Computed values

BeLa3CrS7 [P63], neutral V_La center, 24-atom simulation cell | GGA-PBEsol (remark: not the ground state; doubtful: the moment doesn't fit the electron count, so bands are partly filled on this k-mesh) | net spin moment of the cell: 3.305 μB | largest spin moment on one atom: 2.206 μB
wolframite-type InVO4 [P2/c], Ru_In center, 1 out of 8 | GGA-PBEsol | net spin moment of the cell: 1 μB | largest spin moment on one atom: 0.602 μB
WMoS3Se [Imm2], Fe_Mo center (site 1 of 2), 1 out of 4 | r2SCAN+rVV10 | net spin moment of the cell: 2.093 μB | largest spin moment on one atom: 2.473 μB
Cd3ZnS3Te [P3m1], Ga substituting for Zn, 1 in 4 | r²SCAN (remark: doubtful: the moment doesn't fit the electron count, so bands are partly filled on this k-mesh) | net spin moment of the cell: 0.778 μB | largest spin moment on one atom: 0.206 μB
VPt3 [Pm-3m], Nb substituting for Pt, 1 in 24 | GGA-PBEsol (remark: doubtful) | net spin moment of the cell: 10.11 μB
NaCaYF6 [P3], neutral F vacancy (next to 2 Ca, 8 F, 1 Na and 1 Y), 27-atom cell | AM05 | net spin moment of the cell: 1 μB | largest spin moment on one atom: 0.341 μB
CaBi2SnO6 [R3], Ga_Sn center, 1 out of 4 | TM | net spin moment of the cell: 1 μB | largest spin moment on one atom: 0.046 μB
Sr2CrTaO6 [I4/m], Na substituting for Sr, 1 in 8 | r2SCAN+rVV10 (remark: not the ground state) | net spin moment of the cell: 11 μB | largest spin moment on one atom: 2.320 μB